{"formula": "LaGdCu2O4", "sg": "C2/m", "xc": "PBE", "mean distance from the Gd site to its 6 nearest neighbours [Å]": 2.354}